Calculated properties

Task: estimate the r²SCAN result for NbZrBa2O6 (R3, no. 146).
Answer: electronic part of the relative permittivity at the r²SCAN level 5.25

Task: estimate the r²SCAN result for Sr2LiSiB3O9 (P6_3/m, no. 176).
Answer: electronic part of the relative permittivity at the r²SCAN level 3.11

Q: What does r²SCAN give for Ga2Tl2Se3S (Aea2, no. 41)?
A: The electronic part of the relative permittivity at the r²SCAN level is 7.52.

Q: What does r²SCAN give for sodium zinc orthosilicate (Pc, no. 7)?
A: The electronic part of the relative permittivity at the r²SCAN level is 2.63.